When LaScMn2Si2C (Cm) is calculated with r2SCAN + spin-orbit coupling, the magnetic anisotropy constant is 0.0015 MJ/m³ and the magnetic anisotropy energy is 0.0006 meV per magnetic atom.

We ran r2SCAN + spin-orbit coupling on KBa2Cr2F11 (#139) and found that its magnetic anisotropy constant is -0.028 MJ/m³ and its magnetic anisotropy energy is -0.023 meV per magnetic atom.

We ran r2SCAN + spin-orbit coupling on PbInMoF6 (#163) and found that its magnetic anisotropy constant is 0.67 MJ/m³, its magnetic anisotropy energy is 0.69 meV per magnetic atom, its magnetic anisotropy field is 8.0 T, its magnetic hardness parameter is 4.35 and its bound on the energy product is 9 kJ/m³.

We ran r2SCAN + spin-orbit coupling on Ge2VI6 (#12) and found that its magnetic anisotropy constant is 0.030 MJ/m³ and its magnetic anisotropy energy is 0.059 meV per magnetic atom.